r2SCANh run on ZnMgSeS [I212121] finished: net magnetic moment μ = 0.00 Bohr magnetons per atom